## Co at the (10-13)[1-210] symmetric tilt grain boundary in hcp Ru, substituting for Ru, 4.5 solute atoms per nm²
PBEsol results
remark: the functionals differ on the solute's moment
magnetic moment of the Co solute: 0.92 μ_B

## Co at the Σ11 [11̄0] symmetric tilt grain boundary with (332) boundary plane in fcc Cu, substitutional (Cu replaced), solute loading 0.83 atoms per nm²
PBEsol results
remark: the solute's site lies off the boundary plane
magnetic moment of the Co solute: 1.18 μ_B

## Co_Ni substitution at the Σ3 (112)[11̄0] STGB in CsCl-type NiAl, segregant areal density 4.98 nm^-2
PBEsol results
remark: the solute's site lies off the boundary plane; the functionals differ on the solute's moment
magnetic moment of the Co solute: 0.00 μ_B

## Co_Ru substitution at the Σ3 (111)[11̄0] STGB in CsCl-type RuAl, segregant areal density 3.24 nm^-2
LDA results
remark: the functionals differ on the solute's moment
magnetic moment of the Co solute: 0.00 μ_B